When an In atom (neighbours O at 2.10, 2.12, 2.16, 2.18 and 2.26 Å; nearest metal Zn at 2.88 Å; 2.52 Å from the defect) at an O vacancy (charge +1; the missing O was bonded to 3 In; nearest metals In at 2.1 Å, In at 2.3 Å, In at 2.5 Å, Ga at 3.2 Å and Zn at 3.6 Å) in low-density non-crystalline InGaZnO₄ (mass density 4.75 g/cm³) is calculated with LAK on r²SCAN geometries (remark: not checked against measurements; a learned potential made the glass; it may ionize in a larger cell; the isotropic part lacks core polarization; this form is never the stable one in HSE06), the isotropic hyperfine parameter a for In-115 is 615 MHz, the smallest-magnitude principal value of the ¹¹⁵In hyperfine tensor is 607 MHz, the middle eigenvalue of the In-115 hyperfine matrix (ordered by magnitude) is 608 MHz and the principal ¹¹⁵In hyperfine coupling constant of greatest magnitude is 630 MHz.